Calculations on a surface Ta atom (bonded to H and 3 N, and to 2 C and S of the adsorbate; 0.1 Å above the adsorbate-free surface's top heavy atom) beside reacted EtSH (split into C2H5 (on Ta), S (on Ta) and H (on Ta)) on bare θ-TaN(0001), ending in Ta (areal coverage of 1.12 per square nanometer) with r²SCAN ΔSCF on r²SCAN+rVV10 geometries (remark: its lab check passed, but had no case like this; the surface is metastable, as it has a lower form; other products may be lower) yield a core-level Ta 4f7/2 binding-energy shift (relative to the substrate's own line) of -0.29 eV, an initial-state part of the Ta 4f7/2 shift (relative to the substrate's own line) of 0.04 eV and a final-state (screening) part of the Ta 4f7/2 shift (relative to the substrate's own line) of -0.33 eV.